Simulation summary

[LDA] tetragonal ordered Ni6Al0.5Ga0.5Si (space group I4/mmm): mixing enthalpy with respect to P4/mmm Ni6GaSi and P4/mmm Ni6AlSi = 1.264 meV per atom